First-principles data

Formula & System & Method & Remark & Ge 2p ΔBE due to the defect (initial state, single atom, r = 0.0 Å from the defect centre) [eV] & Initial-state ΔBE(Si 2p) due to the defect (single atom, lower ΔBE of 2 site types 2.4 Å from defect center) [eV] & Change in Si 2p binding energy on introducing the defect (initial-state model, single atom, higher in value of 2 kinds of site 2.4 Å from the defect centre) [eV] & Ge 2p ΔBE due to the defect (initial state, single atom, r = 2.4 Å from the defect centre) [eV] & O 1s ΔBE due to the defect (initial state, single atom, r = 3.1 Å from the defect centre) [eV] & O 1s ΔBE due to the defect (initial state, single atom, r = 3.2 Å from the defect centre) [eV] \\
\hline
SiO2 on relaxed Si0.25Ge0.75(001) & Ge dangling bond (backed by two Si and one Ge) (charge 0; spin moment 1 μB; 1.4 Å into the Si0.25Ge0.75 from the interface; nearest its centre are Ge at 0.0 Å, Si at 2.4 Å and Si at 2.4 Å) in a stack & PBEsol on HSE06 geometries & atoms' shifts narrowly missed their lab check; one small model of the interface; the alloy is an ordered stand-in & 0.05 & -0.02 & 0.06 & 0.03 & -0.01 & 0.01 \\